| formula | system | functional | volume [Å³ per atom] |
|---|---|---|---|
| pyrite PtN2 | +0.75% uniaxial strain along [001] | PBEsol | 9 |